Simulation summary

Sr2CaAs2 [P-3m1] by DFT-PBEsol => lowest zone-centre optic mode frequency (negative when imaginary) 88.20 1/cm